At the r2SCAN+rVV10 level, the reaction Si-O + CH3OH → Si-OCH3 + H-O of one molecule with one Si-O bond in amorphous SiO2 (lowest found in a search over such bonds) (remark: barely checked against measurements; a learned potential made the glass; probably about 0.2 eV too low, to judge by coupled cluster on molecules) shows a transition-state energy relative to the gas-phase molecule and pristine glass of 0.18 eV.